First-principles data

| formula | symmetry | system | theory | result |
|---|---|---|---|---|
| MgCN₂ | R3̄m | - | r²SCAN+rVV10 | hole polaron level depth (ε_pol − E_VBM) 0.89 eV; stabilisation energy of the self-trapped hole relative to the delocalised hole 0.218 eV |
| Bi₃Te₄ | P3̄m1 | - | rev-vdW-DF2 | formation energy -0.21 eV per atom |
| Sc₃TiO | Pm3̄m | - | r²SCAN+rVV10 | magnetic moment per atom 0.00 Bohr magnetons per atom |
| HfPtAl (101̄1) | P6̄2m | - | r2SCAN meta-GGA | specific surface energy 2.01 J/m² |
| KLuMnWO₆ | P2₁ | - | r²SCAN+U | magnetic moment per atom 0.00 Bohr magnetons per atom |
| La9Co2In3 | P-3m1 | - | r2SCAN meta-GGA | magnetic moment per atom 0.00 Bohr magnetons per atom |
| BeCdSi₂P₄ | I4̄ | - | r²SCAN+rVV10 | formation energy -0.32 eV per atom |
| Sr₈Ga₁₆S₃₁ | P1 | - | HSE06 hybrid DFT | calculated direct band gap 2.80 eV; bandgap calculated with spin–orbit coupling (SOC) 2.80 eV |
| Mg₂C₂AsP₃ | C2 | spin polarisation off | HSE06 hybrid DFT | calculated band gap 0.31 eV |
| Sr3Hg2Tl | Cmmm | - | r²SCAN+rVV10 | formation energy -0.57 eV per atom |
| Na2ZnF4 | Pbam | (010) surface | r2SCAN meta-GGA | specific surface energy 0.63 J/m² |
| Ba₃InCrO₆ | R3̄c | - | r2SCAN meta-GGA | density 6.52 g/cm3; energy relative to competing phases -29 meV per atom; cohesive energy per atom 5.25 eV per atom |
| Fe(SCN)2 | C2/m | - | r²SCAN+rVV10 | magnetic moment per atom 0.00 Bohr magnetons per atom |
| Ce₄Te₃S₄ | C2/m | - | r²SCAN+rVV10 | density 5.21 g/cm3; energy relative to competing phases 27 meV per atom; cohesive energy per atom 5.38 eV per atom |
| CdI2-type ZrTe₂ | - | - | optB86b-vdW | V/N 29.7 Å^3/atom |
| NiSeO4 | Cmcm | - | r²SCAN+U | elongation of the equilibrium crystal shape 1.05; Wulff shape flatness 1.353; proportion of the equilibrium particle surface occupied by the dominant facet type 42 %; average surface energy of the equilibrium crystal shape 0.65 J/m²; formation energy of a 5 nm nanoparticle -0.923 eV per atom; Wulff shape sphericity Ψ 0.91 |